Calculated properties

lithium calcium silicate (Li2CaSiO4) (space group I-42m, No. 121) was studied in PBEsol, where its formation energy equals -2.78 eV/atom.
B2 YAu (space group Pm-3m, No. 221) was studied in LDA, where its calculated band gap equals 0.00 eV.
Within GFN1-xTB (tight binding), SnSi6Ge7 (space group R3m, No. 160) (remark: doubtful: so small a gap may close between the k-points) is found to have a calculated band gap of 0.03 eV.
Within PBEsol, ordered Mg0.25Cd0.5Zn0.25O (space group R3m, No. 160) is found to have a lattice constant a of 3.371 Å, a lattice constant c of 34.02 Å, a density of 5.633 g/cm³ and a mean distance to the nearest neighbour of 2.021 Å.
Within r2SCAN, intermetallic CuZr (space group Cm, No. 8) (+1% isotropic strain within the (001) plane) is found to have a volume of 17.5 Å³/atom.
Ga2AlAs3 (gallium aluminum arsenide) (space group I-4m2, No. 119) was studied in r2SCAN, where its hole mass (harmonic mean over directions) equals 0.171 m_e, its shear modulus (Hill average) equals 46.68 GPa, its Young's modulus (Hill average) equals 115.6 GPa, its Poisson's ratio (Hill average) equals 0.238 and its Vickers hardness (empirical estimate) equals 7.048 GPa.
Within PBEsol, BaCoSO (space group Cmcm, No. 63) ([010] axis strained by +2.25%, remaining dimensions unchanged) is found to have a mean distance to the nearest neighbour of 2.238 Å, a shortest distance from S to its first shell of neighbours of 2.279 Å and a longest distance from S to its first shell of neighbours of 2.279 Å.
HgAsNI2 (space group Amm2, No. 38) (P = 1.5 GPa) was studied in HSE06@PBE, where its calculated smallest direct gap equals 2.058 eV.
Within r2SCAN, a two-dimensional (2D) nanosheet of ordered Ge0.5Sn0.5Se2 (under an in-plane biaxial strain of +1.6%) is found to have an ionization energy of 6.28 eV.
Within PBEsol+D3(BJ)-ATM, In3P2As (space group P3m1, No. 156) is found to have a formation energy of -0.14 eV/atom.
Cs2CdPbBr6 (cesium cadmium lead bromide) (space group Fm-3m, No. 225) (+2% isotropic strain within the (001) plane) was studied in PBEsol, where its volume equals 37.5 Å³/atom.
Within PET-OMat-S (machine-learned potential), ordered In0.5Ga0.5P0.5As0.5 (space group R3m, No. 160) (-2% isotropic strain within the (0001) plane) is found to have an energy relative to the unstrained cell of 8.519 meV/atom and a mean in-plane stress, positive in tension of -2.810 GPa.